compound; symmetry; system; method; remark; result
MoSi2; -; (3 2 0)-oriented surface, C11b structure, unreconstructed, vicinal to (110); r²SCAN+rVV10 on rescaled PBEsol geometries; not checked against measurements; surface formation energy 2.74 J/m^2
molecular O2 at an interstitial site in a-In-Ga-O (In:Ga atomic ratio 1:5); -; cavity-adjacent position occupied in the 0 charge state by spin-triplet O2, both O atoms uncoordinated by metal; HSE06; "a learned potential made the glass; not checked against measurements, and a related check on crystals missed; one site in one model; includes a lasting rearrangement of the glass"; "trap depth Ec − Et (−2/0) 0.76 eV; trap depth Ec − Et (−1/0) 0.94 eV; trap depth Ec − Et (−2/−1) 0.57 eV"
interstitially incorporated Ni in amorphous CaMgSi2O6; -; averaged over the lowest-energy site in each cell; PBEsol on r²SCAN geometries; "not checked against measurements; a learned potential made the glass; charge or spin leaves the guest in some cells; inside a band"; trap level Et − Ev (+2/+3) -0.28 eV
Pca2₁ ZrO2 with La on 6.25% and Ta on 6.25% of the cation sites; -; ε_biax = 0%, (001) film, one Zr28La2Ta2O64 SQS, monodomain, axes: 1 long, 3 along P (P = 0 in fluorite); PBEsol; not checked against measurements; "elastic stiffness coefficient c11 (Voigt notation) 336 GPa; elastic stiffness coefficient c22 (Voigt notation) 365 GPa; elastic stiffness coefficient c33 (Voigt notation) 348 GPa; elastic stiffness coefficient c23 (Voigt notation) 128 GPa; elastic stiffness coefficient c13 (Voigt notation) 109 GPa; elastic stiffness coefficient c12 (Voigt notation) 138 GPa"
RuCl(CO)3* → Ru(CO)3* + Cl* on Ru(0001); -; -; harmonic transition-state theory on optB88-vdW//rev-vdW-DF2; the same calculation in rev-vdW-DF2 missed its lab check on barriers; "log10(kf/s⁻¹) at 200 °C 12.1; log10(kf/s⁻¹) at 300 °C 12.2; log10(kf/s⁻¹) at 400 °C 12.2; log10 of the reverse reaction rate per site in s⁻¹ at unit coverages and 300 °C 11.3"
the gas-phase abstraction Pt(MeCp)(CH3)3 + H → Pt(cyclo[C(CH2)CHCHCHCH])(CH3)3 + H2; -; -; transition-state theory with Eckart tunneling on PW6B95-D3(BJ)//ωB97X-D3(BJ); not checked against measurements; "log10 k at 100 °C (high-pressure limit, k in cm³ molecule⁻¹ s⁻¹) -13.1; log10 k at 200 °C (high-pressure limit, k in cm³ molecule⁻¹ s⁻¹) -12.6; log10 k at 300 °C (high-pressure limit, k in cm³ molecule⁻¹ s⁻¹) -12.3; log10 k at 400 °C (high-pressure limit, k in cm³ molecule⁻¹ s⁻¹) -12.0"
1.3×10²¹ cm⁻³ Al-doped SiC (polytype 4H, P63mc, C-site dopant fraction 2.78%); -; periodic array of neutral dopants, site beside 4 Si (quasi-cubic), at the undoped r2SCAN lattice, a competing form, moved to the site beside 4 Si (hexagonal), site symmetry 3m; r²SCAN; not checked against measurements; "energy referenced to the most stable defect geometry with local symmetry 3m 0.00 eV; mean Al nearest-neighbour bond length 2.195 Å; length of the shortest bond to aluminum 2.187 Å; maximum Al–ligand bond length 2.198 Å; shift of Al away from its nominal lattice site 0.04 Å; total moment μ_tot per dopant 0.78 μB"
CHC(O)CHC(C)O* → CC(O)CHC(C)O* + H* on Rh(211); -; -; harmonic transition-state theory on RPBE//rev-vdW-DF2; -; "log10(kf/s⁻¹) at 200 °C 9.3; log10(kf/s⁻¹) at 300 °C 10.0; log10(kf/s⁻¹) at 400 °C 10.6; log10 of the reverse reaction rate per site in s⁻¹ at unit coverages and 300 °C 3.7"
In-Ga-Zn oxide (amorphous, 5:1:3 metal atomic ratio); -; "O atom (bonded to 2 In and 2 Zn; 3.58 Å from the defect) at interstitial H (charge -1; as H on metal; nearest metals Zn at 1.7 Å, In at 1.7 Å, Zn at 2.5 Å, In at 3.1 Å and In at 3.3 Å)"; r²SCAN; "such values missed their lab check; a learned potential made the glass; usually not the lowest form at this charge"; "¹⁷O C_Q 2.20 MHz; quadrupolar asymmetry parameter ηQ 0.51"
In-Ga-Zn oxide (amorphous, 1:2:1 metal atomic ratio); -; "O atom (bonded to 1 In, 1 Ga and 1 Zn; 3.23 Å from the defect) at interstitial H (charge -1; as a hydroxyl; nearest metals Ga at 2.5 Å, Ga at 2.6 Å, Ga at 2.9 Å, Ga at 3.0 Å and Zn at 3.2 Å)"; HSE06 on r²SCAN geometries; "such values missed their lab check; a learned potential made the glass; metals trap two of the electrons, and in HSE06 such forms are almost never as stable as charge +1"; ¹⁷O C_Q 4.85 MHz
amorphous HfO2 between Ru(0001) electrodes; -; "Hf atom (bonded to 6 O at 2.01 to 2.23 Å; 3.1 Å into the amorphous HfO2 from the electrode's outer plane) in a stack"; PBEsol ΔSCF on r²SCAN geometries; "atoms' shifts narrowly missed their lab check; one small model of the interface; the stack has a lower, rebuilt form; the shift's zero is unsure by a few tenths of an eV; the frozen core made Hf's shifts 21% too large in test molecules"; "Hf 4f core-electron binding energy shift (ΔCEBE), zeroed at the mean for amorphous HfO2 lying 3 to 5.5 Å from the metal -0.16 eV; initial-state Hf 4f binding-energy shift, referenced to the average in the a-HfO2 at 3–5.5 Å from the metal -0.09 eV; final-state (relaxation) component of the Hf 4f chemical shift referenced to the mean peak position in amorphous HfO2 at 3 to 5.5 Å from the metal -0.07 eV"
wurtzite GaN with Hf on 12.5% of the cation sites and compensating vacancies on 4.17% of the cation sites; -; stress-free, one quasi-random Ga40Hf6N48 cell, lowest unconstrained path found for polarization reversal in 48 formula units; r²SCAN; not checked against measurements; transition-state energy for polarization switching, relative to the initial polar state 83.0 meV per formula unit
In-Ga-Zn oxide (amorphous, 3:2:1 metal atomic ratio); -; "O atom (bonded to 2 In and 1 Ga; 2.41 Å from the defect) at an O vacancy (charge +2; the missing O was bonded to 2 In and 1 Ga; nearest metals In at 2.0 Å, In at 2.4 Å, Ga at 2.6 Å, Ga at 3.0 Å and Ga at 3.4 Å)"; HSE06 on r²SCAN geometries; "such values missed their lab check; a learned potential made the glass"; ¹⁷O C_Q 5.24 MHz
amorphous SiO2 with 4.1 OH/nm²; -; "band of the antisymmetric Si-O stretch of O bonded to two Si (the higher in wavenumber of 2 such; one mode per cell) at the reacting site after the step O-H* + O-SiMe2(NMe2)* → (O)2SiMe2* + HNMe2 (earlier: SiMe2(NMe2)2 binds at O-H and loses NMe2 as HNMe2), cell area 1.5 nm²"; PBEsol; "not checked against measurements; one small patch, and a learned potential made the glass; the product may have lower forms; rough, from few k-points"; in-plane IR intensity per cell (x + y) 270 km/mol
wurtzite AlN with Zr on 6.25% of the cation sites and compensating vacancies on 2.08% of the cation sites; -; (0001) film at +3% biaxial strain, one quasi-random Al44Zr3N48 cell; r²SCAN+rVV10; this method missed its lab check; square of the thickness-mode electromechanical coupling factor kt 22.6 %
polar orthorhombic (Pca21) Hf0.25Zr0.75O2 with Ce on 3.12% of the cation sites; -; stress-free, one quasi-random Zr24Hf7CeO64 cell, single domain, axis 1 the long one and 3 along the polarization as counted from fluorite; r²SCAN+rVV10; -; "clamped-ion e33 0.65 C/m²; e33 − e33^(0), with e33^(0) the clamped-ion term -2.33 C/m²; elastic constant C33 without internal-strain relaxation 426 GPa"
amorphous Al2O3 with 7.2 OH/nm²; -; reaction O-H* + SiH3(nBu) → O-SiH2(nBu)* + H2 (SiH3(nBu) = butylsilane), in-plane cell area 1.11 nm², pressure of the gas 10 Pa; transition-state theory on rev-vdW-DF2//r²SCAN+rVV10; "this method missed its lab check on sticking probabilities; a higher saddle may lie on the way; includes a surface proton's move; one patch of a glass that a learned potential made; the slab has a lower form"; "Arrhenius activation energy at 250 °C, relative to the adsorbed state 0.77 eV; log10 of the forward rate constant from the adsorbed state (s⁻¹) at 250 °C 3.6"
Ti2AlC; P63/mmc; Co substituting for Ti; RPBE on r²SCAN geometries; -; magnetic moment on the Co atom 0.0 μB
4H-SiC; -; carbon divacancy, 4H polytype, charge +1, spin 1/2, on the hexagonal site of C and the quasi-cubic site of C, about Cs symmetry, nucleus: Si with 4 C at 1.88 to 1.92 Å, 3.09 Å from the atom with the most spin, mean of 2 alike; PBEsol on HSE06 geometries; the isotropic part lacks core polarization; "isotropic part of the ²⁹Si hyperfine tensor -8.71 MHz; anisotropic ²⁹Si hyperfine constant b (A∥ = a + 2b) -0.98 MHz"
gaseous TiCl; -; -; PBE0-D3(BJ); -; "molecular dipole moment 4.05 D; orbital energy of the HOMO -5.20 eV; calculated H-L gap 3.21 eV; zero-point correction 2.4 kJ mol⁻¹; standard absolute molar entropy, 298 K 251 J/(mol K); strongest infrared absorption peak, harmonic wavenumber 407 1/cm"
the gas-phase dissociative ionization e⁻ + MgMeCl → MgCl + CH3⁺ + 2 e⁻; -; -; PBE0-D3(BJ)//ωB97X-D3(BJ); not checked against measurements; thermochemical threshold Eth(0 K) 12.57 eV
atomic hydrogen on the Ru/Si-terminated (110) face of CsCl-structured RuSi; -; surface cell area 0.97 nm²; RPBE//rev-vdW-DF2; not checked against measurements; "E_form per adsorbate (mean, 1.0 nm⁻², H2(g) reference) -0.09 eV; E_form per adsorbate (mean, 4.1 nm⁻², H2(g) reference) -0.15 eV; E_form per adsorbate (mean, 6.2 nm⁻², H2(g) reference) -0.07 eV; E_form per adsorbate (mean, 8.2 nm⁻², H2(g) reference) -0.05 eV; E_form per adsorbate (mean, 10.3 nm⁻², H2(g) reference) -0.05 eV; E_form per adsorbate (mean, 12.3 nm⁻², H2(g) reference) -0.04 eV"
initially clean Si(100)-p(2×2) buckled-dimer surface with F at a coverage of 13.5 × 10¹⁴ cm⁻²; -; one impact of a neutral 25 eV Ar atom, perpendicular impact on a slab at 0 K, lateral offsets of 0.72 Å from F lying 1.0 Å above the uppermost host atom and 1.81 Å from Si lying 0.2 Å below it, depth positive below that atom; r²SCAN molecular dynamics; one trajectory, not a mean; "ΔE_pot(t = 1.2 fs) -0.01 eV; ΔE_pot(t = 7.1 fs) 0.11 eV; ΔE_pot(t = 13.1 fs) 1.53 eV; ΔE_pot(t = 19.6 fs) 7.65 eV; ΔE_pot(t = 21.1 fs) 8.69 eV; ΔE_pot(t = 30.2 fs) 5.74 eV"
clean NiSi(010) (Pnma setting, b the shortest axis); -; "surface Si atom (bonded to 4 Ni and Si, and to F of the adsorbate; 0.1 Å above the adsorbate-free surface's top heavy atom) beside reacted CH2F2 (split into CH2F (on Si) and F (on Si)), coverage = 0.89/nm2"; r²SCAN ΔSCF on r²SCAN+rVV10 geometries; "its lab check passed, but had no case like this; the thin slab distorts; the surface is metastable, as it has a lower form; other products may be lower"; "Si 2p3/2 core-level binding energy relative to EF (calibrated against one experimental peak) 100.05 eV; XPS chemical shift of Si 2p3/2 from the substrate component 0.49 eV; initial-state part of BE(Si 2p3/2) − BE(substrate Si 2p3/2) 0.21 eV; final-state contribution to the Si 2p3/2 core-level shift relative to the substrate peak 0.28 eV"